Computed values

Formula & Functional & Interface spacing [Å] \\
\hline
CeO$_{2}$ (110) (fluorite structure)/Al (111) interface & r2SCAN+rVV10 & 1.35 \\
Ni$_{2}$Si (210) (Co2Si structure)/Rh (111) interface & r2SCAN+rVV10 & 1.76 \\
Zr-terminated CaZrO$_{3}$ (010) (orthorhombic perovskite structure)/Ag (111) interface & r2SCAN+rVV10 & 2.35 \\
NiGe (011) (MnP structure)/Li (110) interface & r2SCAN+rVV10 & 1.36 \\
LiF (110) (rock salt structure)/CoAl (110) interface & r2SCAN+rVV10 & 2.35 \\
TiO$_{2}$ (110) (brookite structure)/Ru (0001) interface & r2SCAN+rVV10 & 1.90 \\
YPO$_{4}$ (100) (zircon structure)/Tl (0001) interface & r2SCAN+rVV10 & 2.38 \\
Ti(0001) on Ti-ended Ti3SiC2(0001) (312 MAX structure) & r2SCAN+rVV10 & 2.53 \\
Fe(110) on YF3(001) (β-YF3 structure) & r2SCAN+rVV10 & 1.80 \\
MgO (001) (rock salt structure)/CuZn (110) interface & r2SCAN+rVV10 & 2.70 \\
SrO (110) (rock salt structure)/RuAl (110) interface & r2SCAN+rVV10 & 2.30 \\
MgO (001) (rock salt structure)/Rh (001) interface & r2SCAN+rVV10 & 2.46 \\
MgSiN$_{2}$ (100) (β-NaFeO2 structure)/Fe (110) interface & r2SCAN+rVV10 & 1.77 \\
Sc$_{2}$O$_{3}$ (110) (bixbyite structure)/Pt (001) interface & r2SCAN+rVV10 & 2.08 \\
LaScO$_{3}$ (001) (orthorhombic perovskite structure)/Pd (001) interface & r2SCAN+rVV10 & 1.97 \\
Ir(111) on LaScO3(100) (orthorhombic perovskite structure) & r2SCAN+rVV10 & 2.02 \\
Sc$_{2}$Si$_{2}$O$_{7}$ (110) (thortveitite structure)/Sb (0001) interface & r2SCAN+rVV10 & 2.58 \\
MoO$_{2}$ (−101) (tugarinovite structure)/Rh (111) interface & r2SCAN+rVV10 & 1.65 \\
TiO$_{2}$ (110) (brookite structure)/Pt (111) interface & r2SCAN+rVV10 & 2.09 \\
MoN-terminated MoN (11−20) (δ-MoN structure)/Co (0001) interface & r2SCAN+rVV10 & 1.92 \\
LiYF$_{4}$ (112) (scheelite structure)/Rh (111) interface & r2SCAN+rVV10 & 2.15 \\
HfO$_{2}$ (110) (polar orthorhombic hafnia structure)/Cu (111) interface & r2SCAN+rVV10 & 2.06 \\
Os(0001) on GaPO4(01−12) (berlinite structure) & r2SCAN+rVV10 & 2.02 \\
ZnTiO$_{3}$ (0001) (ilmenite structure)/Ir (001) interface & r2SCAN+rVV10 & 2.06 \\